Compound  Method  Remark  Activation energy Ea (reference: reactants adsorbed separately) [eV]
the reaction cyclo[C(CHCH)CHCHCHCH]* + O* → cyclo[C(CHC)CHCHCHCH]* + OH* on Mo(110)  optB88-vdW//rev-vdW-DF2  the same calculation in rev-vdW-DF2 missed its lab check  1.33